cubic InP in F4̄3m, substitutional titanium on the indium site (Ti_In)
functional: r2SCAN+rVV10 with HSE06 band edges
remark: such peaks were too low in GaN; this method missed its lab check on levels
E_em (radiative h⁺ capture, initial charge 0): 0.75 eV

In-Ga-O in the amorphous phase (In:Ga at. ratio 3:1), O atom (bonded to 2 In and 1 Ga; 3.01 Å from the defect) at an O vacancy (charge +2; the missing O was bonded to 3 In and 1 Ga; nearest metals In at 2.4 Å, In at 2.4 Å, In at 2.7 Å, Ga at 3.0 Å and Ga at 3.5 Å)
functional: LAK on r2SCAN geometries
remark: such values missed their lab check; a learned potential made the glass; includes a lasting rearrangement of the glass
¹⁷O quadrupole coupling constant (C_Q): 4.73 MHz

a-InGaZnO₄ model prepared by cooling at 270 K/ps, Ga atom (bonded to 5 O at 1.88 to 1.99 Å), quenched structure 4, no defects
functional: LAK on r2SCAN geometries
remark: such values missed their lab check; a learned potential made the glass
⁷¹Ga quadrupolar coupling constant C_Q: 9.3 MHz

Al(C₂H₅)I₂(a) → Al(C₂H₅)I(a) + I(a) on the Al-terminated (001) face of θ-CuAl₂
functional: r2SCAN+rVV10//rev-vdW-DF2
remark: the same calculation in rev-vdW-DF2 missed its lab check
E_a from the adsorbed reactant: 0.22 eV
TS energy vs. gas-phase reactant: -1.74 eV

wurtzite Al₀.₈₃Sc₀.₁₇N with 50% Ga on the cation sublattice, fully relaxed, one Ga₂₄Al₁₆Sc₈N₄₈ SQS, lowest unconstrained polarization switching pathway found for 48 f.u.
functional: r2SCAN+rVV10
volume per cation site (TS): 23.32 Å3
c/a at the transition state: 1.600
calculated band gap (at the transition state): 2.98 eV

short-circuited V/PbTiO₃/V heterostructure (tetragonal P4mm film, all layers (001)-oriented), 16 cation planes thick, ending in TiO2 below and PbO above, bcc V strained to fit the film, abrupt single-domain model
functional: PBEsol on r2SCAN+rVV10 geometries
remark: not checked against measurements; the electrode is strained by up to 7.9%; carriers spilled into the film in r2SCAN+rVV10, so barriers and fields reflect a pinned band edge, not the interface; sensitive to the k-mesh; such voltages were far off in lab checks, mostly with the wrong sign
V_built-in (top-electrode minus bottom-electrode electron barrier, zero electric displacement): 0.21 V

carbon at the coincidence-lattice interface between the (110) face of Mo and the (001) face of TiN, area per solute 0.84 nm², supercell with 12:10 surface cells, rotation angle 26.2°, in-plane strains in TiN of -1.9% and -4.1%
functional: DFT-PBEsol
remark: the same calculation in r2SCAN missed its lab check; an idealized interface, with no sites tried inside the TiN; the fracture surfaces are metastable
ΔW_sep per solute atom (Rice-Wang), solute on the Mo fracture surface, negative for embrittlement: 0.36 eV

Mo(110) slab with a p(2×1) array of O adatoms in threefold-coordinated hollows (½ monolayer), O atom (bonded to H and C, and to 2 Mo of the surface) of intact adsorbed iPrOH, surface coverage 0.89 nm⁻²
functional: RPBE ΔSCF on r2SCAN+rVV10 geometries
remark: not checked against measurements
core-level O 1s binding-energy shift (relative to O bonded to H and C in gaseous iPrOH, after adding the adsorbate-free surface's work function): 0.02 eV

gaseous Zr(OEt), name: ethoxozirconium
functional: ωB97M-V without VV10//ωB97X-D3(BJ)
μ: 1.40 D

polar orthorhombic HfO₂ (space group 29) with cation-site Ba at 3.12% and compensating O vacancies on 1.56% of the O sublattice, (001) film, -1% biaxial strain, one Hf₃₁BaO₆₃ SQS
functional: DFT (LDA)
remark: not checked against measurements
unit-cell edge length a: 5.150 angstrom
lattice constant b: 4.929 angstrom
c-axis lattice parameter: 5.058 angstrom

Ta⁺ production from gas-phase TaBr⁺ by loss of atomic bromine
functional: ωB97M-V//ωB97X-D3(BJ)
remark: not checked against measurements; includes a large, rough spin-orbit shift; an atom's spin-orbit lowering may be too small
0 K dissociation energy: 3.68 eV

HfBr3 in P63/mcm
functional: RPBE//rev-vdW-DF2
remark: not checked against measurements; has imaginary modes; open d shells are described poorly without a U
formation energy (from solid Hf and Br₂ gas): -1.28 eV per atom

Si(111) with a full monolayer of H in on-top sites, cell's unreacted Si-H bonds (8, held in place) around the step Si-H* + HfCl4 → Si-HfCl3* + HCl, A_cell = 1.2 nm²
functional: PBEsol Born charges
remark: not checked against measurements; the product may have lower forms; rough, from few k-points
combined infrared band strength of their stretches following the step, for polarisation normal to the surface: 46 km/mol

hydroxylated m-HfO₂(1̄11), OH_t = 2.3 nm⁻² and OH_br = 2.3 nm⁻² (t = terminal, br = bridging), reaction Ru(chd)(CO)3 → Ru(chd)(CO)2* + CO (neutral ligand's displacement; chd = 1,3-cyclohexadiene), lateral cell area of 1.31 nm²
functional: RPBE//r2SCAN+rVV10
remark: not checked against measurements
E_a from the adsorbed state: 1.54 eV
ΔE_TS with reactants at infinite separation as reference: 2.05 eV
E_a,rev (from adsorbed products): 0.10 eV
overall barrier height, largest energy difference between any state and a later, higher one, counting desorption: 2.05 eV

SiHCl3 adsorbed on Co/Si-terminated CoSi2(110)
functional: optB88-vdW//rev-vdW-DF2
remark: the same calculation in rev-vdW-DF2 missed its lab check; some starts fell apart, so it may be short-lived
ΔE_ads (negative for stable adsorption): -0.53 eV
energy of formation from HCl(g), SiH₄(g) and H₂(g): -3.02 eV

α-quartz SiO2 in P3221, interstitial H next to interstitial H, in its lowest form at each charge
functional: DD-r2SCAN
remark: not checked against measurements
minimum principal component of the elastic dipole tensor for q = 0 (positive = expansive): 1.3 eV
intermediate eigenvalue of the elastic dipole tensor in charge state 0 (positive for lattice expansion): 4.3 eV
elastic dipole tensor, max. principal value (q = 0, > 0 for expansion): 5.2 eV

Nb-substituted InGaZnO₄ (R3m, 11.1% of the In sublattice, 1.4×10²¹ cm⁻³), ordered uncharged dopants of point symmetry m, crystal with separate gallium and zinc layers, r2SCAN-optimized lattice of the undoped material, spin-orbit effects ignored
functional: TASK on r2SCAN geometries
remark: not checked against measurements; another form is close in energy, and other methods may prefer it; dopant states pin the Fermi level, so the carrier count is an estimate
dopant-induced energy shift of the lowest level arising from conduction-band-edge splitting in the majority-spin channel: -0.052 eV
spectral weight of the lowest sublevel of the split conduction band edge (majority spin): 74 %
energy shift upon doping of the second-lowest majority-spin level of the split conduction band minimum: 0.288 eV
spectral weight of the second-lowest level into which the conduction band edge splits (majority spin): 24 %

gas-phase reaction Al(EtCp)Cl2 → Al(CH3)Cl2 + cyclo[C(CH2)CHCHCHCH]
functional: transition-state theory on r2SCAN-D4//PBE0-D3(BJ) with Lindemann falloff
remark: the same calculation in ωB97M-V missed its lab check on main-group rates; a bond opens before this saddle, over an unknown barrier
log10 of the upper-bound rate coefficient in s⁻¹ (300 °C, 100 Pa N₂ buffer gas): -3.8

α-Ga₂O₃ in R3̄c, hydrogen in an interstitial position (Hᵢ)
functional: DFT (r2SCAN)
net atomic charge of H from Bader analysis, defect charge state +1: 0.60 e

isolated Se adatom on an unsupported hBN monolayer
functional: hybrid DFT (HSE06)
remark: not checked against measurements
charge-neutral formation energy relative to the elemental solid of Se: 2.15 eV

C in Fd-3m, N on C's site next to a vacancy of C, in its lowest form at each charge
functional: HSEsol
ε(1+/0) − E_v: 0.94 eV
pressure coefficient of the energy separation from the VBM up to the (+1/0) level: 3 meV/GPa
d[E_C − ε(+1/0)]/dP: 3 meV/GPa

Sb-doped m-HfO₂ (P21/c), 18.8 cat% Sb, with 4.69% compensating O vacancies, zero stress, one Hf₂₆Sb₆O₆₁ special quasirandom structure (SQS)
functional: HSE06 on r2SCAN+rVV10 geometries
remark: not checked against measurements
total energy difference with respect to the polar Pca2_1 polymorph: -27.0 meV per formula unit

4H-SiC(0001), with one H on each top Si atom, after adsorbing 6.1 H per nm², removal of one surface atom as SiH4(g), 0.98 nm² cell
functional: RPBE//r2SCAN+rVV10
remark: not checked against measurements; a rebuilt layer, which a real surface needn't reach; an upper bound; on the hexagonally stacked one of this polytype's two terraces
removal energy at the easiest site found, with any ligands taken from the surface: 1.67 eV

zinc-blende-type GaN alloyed with Yb at a cation fraction of 33.3%, zero stress, one Ga₃₂Yb₁₆N₄₈ special quasirandom structure (SQS)
functional: r2SCAN+rVV10
remark: not checked against measurements
unit-cell edge length a: 4.703 angstrom